cobalt disilicide (CoSi₂) (Fm3̄m), fluorite-type structure, in tension along [110], other stresses relaxed | DFT-r2SCAN | distance between the Co-Si neighbours that the load stretches most (at 0% tensile strain): 2.300 Å | distance between the Co-Si neighbours that the load stretches most (at 1% tensile strain): 2.307 Å | distance between the Co-Si neighbours that the load stretches most (at 2.5% tensile strain): 2.319 Å | distance between the Co-Si neighbours that the load stretches most (at 5% tensile strain): 2.344 Å | distance between the Co-Si neighbours that the load stretches most (at 7.5% tensile strain): 2.374 Å | distance between the Co-Si neighbours that the load stretches most (at 10% tensile strain): 2.407 Å